First-principles data

r²SCAN run on MoSi3 (space group Pmma, no. 51) finished: E_f = -0.26 eV per atom
r²SCAN run on MnPd4H (space group Cmmm) finished: E_f = -0.28 eV per atom
r²SCAN run on YReFe2B2 (space group R-3m) finished: E_f = -0.25 eV per atom
r²SCAN+rVV10 run on GaYO2 (space group R-3m, no. 166) finished: E_f = -2.80 eV per atom